{"formula": "PrSF", "sg": "No. 129", "xc": "PBE", "shear modulus [GPa]": 47, "Young's modulus [GPa]": 121}